First-principles data

Q: What does rev-vdW-DF2 give for decomposition of adsorbed Al(CH2CHCH2)Cl2 to adsorbed AlCl2 and adsorbed CH2CHCH2 on Al/Rh-terminated RhAl(110) (remark: this method puts whole depositions too far uphill)?
A: The reaction energy with each species adsorbed separately is -0.35 eV.

Task: estimate the r2SCAN+rVV10 result for wurtzite Ga0.75Sc0.25N with In on 16.7% of the cation sites (stress-free, one quasi-random Ga28Sc12In8N48 cell) (remark: not checked against measurements).
Answer: a-axis length 3.324 Å and lattice constant c 5.288 Å

Task: estimate the transition-state theory on HSE06-D3(BJ)//r2SCAN+rVV10 result for MoCl5 adsorbed on a full inhibitor layer of (dimethylamino)trimethylsilane (bound by SiMe3(NMe2) + H* → SiC3H9* + C2H7N; 2.0 per nm²), less one molecule per cell, on β-phase Si3N4(0001) covered by 6.0 OH and 6.0 NH per nm² (1.50 nm² periodic slab model) (remark: not checked against measurements; the slab has a lower form; with estimated vibrations).
Answer: Arrhenius activation energy of molecular desorption at 400 °C 1.46 eV, base-10 logarithm of the rate constant for desorption of the intact molecule in s⁻¹ at 250 °C 3.5, base-10 logarithm of the rate constant for desorption of the intact molecule in s⁻¹ at 400 °C 6.6 and base-10 logarithm of the rate constant for desorption of the intact molecule in s⁻¹ at 550 °C 8.6

Q: What does LAK on r2SCAN geometries give for an In atom (neighbours O at 2.10, 2.12, 2.12, 2.17 and 2.19 Å; nearest metal Ga at 3.00 Å; 3.94 Å from the defect) at an O vacancy (charge +1; the missing O was bonded to 1 In, 1 Ga and 2 Zn; nearest metals Ga at 1.9 Å, Zn at 2.2 Å, Zn at 2.2 Å, In at 2.4 Å and In at 3.5 Å) in amorphous 3:2:1 indium-gallium-zinc oxide (remark: a learned potential made the glass; it may ionize in a larger cell; this form is never the stable one in HSE06)?
A: The spin-up minus spin-down s-electron count in the atomic PAW sphere is 0.003 electrons, the p contribution to the atom's net spin in its projector augmented-wave (PAW) sphere is 0.001 electrons and the d contribution to the atomic spin moment inside the PAW sphere is 0.000 electrons.

Task: estimate the r2SCAN+rVV10 result for SbCl3 adsorbed on α-cristobalite SiO2(101) with 4.9 single silanols per nm² (coverage 0.61 per nm², intact).
Answer: net atoms-in-molecules (Bader) charge on the adsorbate 0.00 e and shift in the local vacuum level above the surface upon adsorption 0.46 eV

Task: estimate the r2SCAN+rVV10 result for wurtzite ZnO alloyed with Mg at 33.3% of the cation sites ((0001) film, -3% epitaxial strain, one Zn32Mg16O48 SQS supercell, single-domain state) (remark: not checked against measurements).
Answer: piezoelectric constant e33 1.04 C/m2, piezoelectric constant e31 -0.78 C/m2, piezoelectric constant e15 -0.64 C/m2 and effective piezoelectric stress coefficient e31,f of a clamped film -1.24 C/m2

Task: estimate the DFT-r2SCAN result for an O atom (bonded to 1 In, 1 Ga and 2 Zn; to 2 In and 2 Zn without the defect; 3.63 Å from the defect) at an O vacancy (charge 0; the missing O was bonded to 2 In, 1 Ga and 1 Zn; nearest metals In at 2.1 Å, Zn at 2.2 Å, In at 2.3 Å, Ga at 2.4 Å and Zn at 3.3 Å) in amorphous InGaZnO4 (a-InGaZnO4) (remark: not checked against measurements; a learned potential made the glass; with the core hole its sign may differ).
Answer: initial-state chemical shift of the O 1s binding energy from its mean in the defect-free film 0.07 eV and initial-state oxygen 1s core-electron binding energy minus that of the same atom without the defect -0.14 eV

Task: estimate the PBE0-D3(BJ)//ωB97X-D3(BJ) result for the gas-phase dissociative ionization e⁻ + Ir(Me-amd)(C2H4)2 → Ir(C2H4)2 + Me-amd⁺ (rearranged) + 2 e⁻ (Me-amd: N,N'-dimethylacetamidinato) (remark: not checked against measurements).
Answer: thermochemical threshold at 0 K 11.63 eV

Q: What does HISS give for vanadium on the In site in bixbyite indium oxide (In site with O coordination number 6 and average bond distance 2.19 Å, supercell moment 0 μB for charge +2, 1 μB for charge +1) (remark: such barriers missed their lab check, and real ones can be far lower)?
A: The classical electron-capture energy barrier from the crossing of the configuration-coordinate curves, initial charge +2 is 0.06 eV and the Marcus barrier for electron capture in charge state +2 is 0.10 eV.

Q: What does DFT-r2SCAN give for an O vacancy in a stack of amorphous ZrO2 between TiN(001) electrodes with 5.2 more O per nm² (4.1 Å from the electrode's outer plane at interface 1, in the amorphous ZrO2, at a site bonded to 3 Zr, 8.6×10¹³ per cm²) (remark: one site in one model; only metastable here)?
A: The Bader electron transfer from the defect to the electrode is 0.69 and the shortest Zr–Zr interatomic distance across the vacancy is 3.53 Å.

Q: What does PBE0-D3(BJ) give for the gas-phase reaction HfCp(NMe2)3 → HfCpH(NMe2)2 + MeN=CH2?
A: The imaginary frequency of the transition state (absolute value) is 116 1/cm, the breaking C-H bond length in the transition state is 2.167 Å, the breaking Hf-N bond length in the transition state is 2.650 Å and the r‡(Hf···H), forming is 1.919 Å.

Task: estimate the r2SCAN on HSE06 geometries result for a defect pair of a substitutional In atom and interstitial O in diamond cubic silicon (space group Fd-3m) (charge 0, spin 1/2, about Cs symmetry, nucleus: Si with 4 Si at 2.35 to 2.36 Å, 7.47 Å from the atom with the most spin).
Answer: Voronoi atomic spin population ρ 0.031 electrons

Q: What does RPBE//rev-vdW-DF2 give for SiHI adsorbed on Si-terminated C49-TiSi2(021) (axes a < c < b) (remark: the same calculation in rev-vdW-DF2 missed its lab check)?
A: The reaction energy to form it from the gases SiH4, HI and H2 is -0.96 eV.

Q: What does DFT-HSE06 give for wurtzite ZnO alloyed with Be at 41.7% of the cation sites (0 GPa, Zn28Be20O48 quasirandom supercell, single configuration, one polar domain) (remark: not checked against measurements)?
A: The second-order elastic constant C11 is 259 GPa, the second-order elastic constant C12 is 123 GPa, the second-order elastic constant C13 is 110 GPa, the second-order elastic constant C33 is 259 GPa and the second-order elastic constant C44 is 63 GPa.

Q: What does r2SCAN+rVV10 on r2SCAN geometries give for interstitial Al in amorphous ZrO2 (q = +3 e, Fermi level in mid-gap, arithmetic mean over the global-minimum sites of the cells) (remark: not checked against measurements; a learned potential made the glass)?
A: The solution energy relative to bulk Al is -4.51 eV and the solution energy relative to a free aluminum atom is -8.24 eV.

Task: estimate the HSE06 on r2SCAN geometries result for an In atom (bonded to 6 O at 2.09 to 2.26 Å) in amorphous 5:1:3 indium-gallium-zinc oxide (pristine, quenched model 1) (remark: such values missed their lab check, which had only other elements; a learned potential made the glass).
Answer: quadrupole coupling constant C_Q of ¹¹⁵In 118 MHz

Task: estimate the r2SCAN + T-matrix result for N on the P site in zinc blende aluminum phosphide (charge-neutral) (remark: not checked against measurements).
Answer: phonon frequency at the scattering resonance 6.6 THz

Task: estimate the rev-vdW-DF2 result for beta-zirconium monosilicide (space group Cmcm).
Answer: ΔfH at T = 298 K within the harmonic approximation -0.934 eV per atom

Task: estimate the ωB97M-V//ωB97X-D3(BJ) result for the gas-phase dissociation CF4⁺ (in loosely held pieces) → CF3⁺ + F (remark: not checked against measurements).
Answer: energy change on dissociation at 0 K 0.17 eV

Q: What does DFT-HSE06 give for a defect pair of P on the Si site and a C interstitial in 4H-silicon carbide (4H polytype, charge +1, spin 1, on the hexagonal site of Si, about Cs symmetry, nucleus: C with 1 P at 1.82 Å and 3 Si at 1.92 to 1.94 Å, 3.3 Å from the atom with the most spin, mean of 2 alike)?
A: The smallest-magnitude principal component of the carbon-13 HFC tensor is 13.7 MHz, the intermediate-magnitude principal value of the ¹³C hyperfine tensor is 13.7 MHz, the largest-magnitude principal value of the ¹³C hyperfine tensor is 19.0 MHz and the core contribution to A_iso(¹³C) is -1.17 MHz.

Q: What does B2GP-PLYP-D3(BJ)//ωB97X-D3(BJ) give for gaseous SiF2(OiPr) (name: difluoro(isopropoxo)silicon) (remark: not checked against measurements)?
A: The VIE is 9.16 eV, the adiabatic ionization energy (AIE) is 7.52 eV, the vertical electron affinity (VEA) is 1.07 eV, the electron affinity E(optimized neutral) − E(optimized anion) is 1.95 eV and the vertical detachment energy (VDE) of the anion is 2.89 eV.

Q: What does r2SCAN+rVV10 give for the reaction B-N + NH3 → B-NH2 + H-N of one molecule with one B-N bond in amorphous sp²-bonded BN (at one 1.51 Å bond picked for a low transition state and for a low product, with the attacked B bonded to 3 N, and the leaving N to 3 B at angles of 105° and 135° to the bond, in the product) (remark: the glass is a bond-switching model)?
A: The q_Bader(attacked B) is 2.28 e, the Bader charge on the leaving N atom is -1.92 e, the AIM charge on the nitrogen atom from the reactant molecule is -1.62 e and the QTAIM charge of the transferred H atom is 0.43 e.

Q: What does HSE06-D3//r2SCAN+rVV10 give for GaMe3 adsorbed on Si0.5Ge0.5(100)-(2×1), with one H on each dimer atom (undissociated, 0.82 molecules/nm²) (remark: not checked against measurements; one random arrangement of the alloy; at best metastable, as a reacted form is lower in r2SCAN+rVV10)?
A: The electronic adsorption energy ΔE_ads, exothermic negative is -0.61 eV.

Q: What does RPBE on rescaled r2SCAN geometries give for vacancy-trapped carbon in cubic iridium (space group Fm-3m) (remark: not checked against measurements)?
A: The common logarithm of the vacancy content per matrix atom that puts half of the C in C–vacancy complexes at 100 °C is -14.2, the common logarithm of the vacancy content per matrix atom that puts half of the C in C–vacancy complexes at 400 °C is -8.2 and the common logarithm of the vacancy content per matrix atom that puts half of the C in C–vacancy complexes at 800 °C is -5.5.

Task: estimate the ωB97M-V/SMD//B3LYP-D4 result for the aqueous cleavage of the Si-O bond of SiF3-OSiH3 (a cluster model of SiO2) by water (3 further explicit waters, in pure water, associative path) (remark: this method missed its lab check; in ωB97M-V/SMD it lies below a neighboring minimum, so is no barrier from that side).
Answer: relative free energy of the second transition structure (H transfer) at 25 °C, with the sum of the isolated reactants set to zero 8.8 kJ mol⁻¹

Task: estimate the rev-vdW-DF2//r2SCAN+rVV10 result for the reaction iPrOH → OiPr* + H* (by O-H scission; iPrOH = isopropanol) on amorphous Al2O3 with 7.2 OH/nm² (1.11 nm² periodic slab model) (remark: r2SCAN+rVV10 missed its lab check on barriers; one patch of a glass that a learned potential made; the slab has a lower form).
Answer: Ea from the adsorbed state 0.56 eV and TS energy relative to separated reactants -0.56 eV

Q: What does r2SCAN+rVV10 give for one Ga atom on a substrate-free 1T-ZrS2 single layer with an isolated S vacancy in the upper atomic plane of S (TS for passing through the sheet)?
A: The atom height above the monolayer mid-plane is -1.68 Å, the QB(Ga) is 0.32 e, the nearest-neighbour Ga–S distance is 2.27 Å, the nearest-neighbour Ga–Zr distance is 2.62 Å and the deformation energy of the sheet is 1.95 eV.

Q: What does HISS give for antisite N on the Ga sublattice in wurtzite gallium nitride (total magnetization (μB): 0 for q = 0, 1 for q = -1, metastable minimum for q = 0) (remark: such values missed their lab check)?
A: The emission linewidth at 0 K for electron capture by the 0 charge state is 0.41 eV and the FWHM at 0 K of the luminescence from hole capture by a centre of charge -1 is 0.50 eV.

Task: estimate the ωB97M-V/C-PCM//B3LYP-D4 result for hydrolysis of the Ge–Si bond in the SiGe cluster model GeF3-SiH3 by H2O in aqueous solution (associative mechanism, in pure water, 3 extra water molecules treated explicitly) (remark: this method missed its lab check; the change with temperature is unreliable; ωB97M-V's barriers for Ge and SiGe are far above those from measured etch rates).
Answer: common logarithm of the transition-state theory (TST) rate per bond per second in pure water at 80 °C -17.0 and common logarithm of the transition-state theory (TST) rate per bond per second in pure water at 160 °C -13.0

Q: What does HSE06 on r2SCAN+rVV10 geometries give for the polar Pca2₁ phase of Hf0.5Zr0.5O2 with 6.25 cat.% Ce (-1% biaxial strain relative to the polar phase's (001) plane, lowest-energy orientation for this phase, one Hf15Zr15Ce2O64 SQS cell) (remark: not checked against measurements)?
A: The energy above the polar Pca2_1 film is 0.0 meV per formula unit.

Q: What does ωB97M-V//ωB97X-D3(BJ) give for the CH3OCF2⁺ + F + 2e⁻ channel in electron ionization of gaseous CF3OCH3 (parent molecule: methyl trifluoromethyl ether)?
A: The thermochemical threshold at 0 K is 12.61 eV.

Q: What does ωB97M-V//ωB97X-D3(BJ) give for the gas-phase dissociation Ga(NEtMe)3⁻ → Ga(NEtMe)2 + NEtMe⁻ (remark: not checked against measurements)?
A: The energy change on dissociation at 0 K is 2.67 eV.